Calculated properties

aniline adsorbed on hydroxylated α-Al2O3(0001), with 15.3 bridging OH per nm², coverage 0.73 per nm², intact | RPA@PBEsol//r²SCAN+rVV10 (remark: not checked against measurements) | adsorption energy (negative if bound) -0.49 eV
SiH₄ adsorption on the bare tetragonal-phase SrTiO₃(001) slab, TiO₂ termination, undissociated, 0.83 molecules/nm² | r²SCAN+rVV10 (remark: not checked against measurements; the real surface's reconstruction is left out) | adsorption energy (negative if bound) -1.39 eV
O2 adsorbed on amorphous SiO2 with 4.1 OH per nm², coverage 0.69 per nm², intact | RPBE-D3//r²SCAN+rVV10 (remark: the same calculation in r2SCAN+rVV10 missed its lab check; one small patch, and a learned potential made the glass; the surface is metastable, as it has a lower form) | adsorption energy (negative if bound) -0.14 eV
HF adsorbed on hydroxylated monoclinic HfO2(001), with 7.6 bridging OH per nm², coverage 0.95 per nm², intact | RPBE-D3//r²SCAN+rVV10 (remark: not checked against measurements; at best metastable, as a reacted form is lower in r2SCAN+rVV10) | adsorption energy (negative if bound) -0.55 eV